Au2SnBi, (001)-oriented slab, ~8 Å thick ({10-10} of the parent hexagonal lattice), outermost Bi replaced by Sb by LDA (VWN) → calculated band gap 0.00 eV
Ba2SrAg (Pnma) by HSEsol → calculated band gap 0.00 eV
Nb3Cu (Pm-3n) by r²SCAN → calculated band gap 0.00 eV
BaPdGe (001) surface (P2_13), film thickness 13.5 Å by WC → calculated band gap 0.00 eV
Cs2TlCl5 (100) surface (I4mm), film thickness 15.4 Å by PBEsol → calculated band gap 2.32 eV
SrIr2Si2 (100) surface (I4/mmm), film thickness 16.4 Å by HSE12 → calculated band gap 0.00 eV
IrF3 (R-3c), (11-20) surface, 9.9 Å film by HSE06 → calculated band gap 2.15 eV
ZrSnS4 (Pmc21), sheet, 1 layer by HISS → calculated band gap 1.59 eV